DFT results

Task: estimate the r2SCAN ΔSCF result for a Ru atom (bonded to 1 Si at 2.50 Å and 11 Ru at 2.61 to 2.76 Å; bonded to the added Si; 2.1 Å into the electrode from the electrode's outer plane) at Si on Ru's site (in the electrode's outer plane) in a stack of metal-insulator-metal stack (amorphous SiO2, Ru(0001) electrodes, O excess of 1.1 atoms/nm²) (remark: atoms' shifts narrowly missed their lab check; one small model of the interface).
Answer: Ru 3d XPS binding energy difference (solid vs. Fermi level minus gas-phase RuO4 vs. vacuum level) -15.27 eV and Ru 3d core-level shift relative to the mean binding energy inside the defect-free electrode -0.15 eV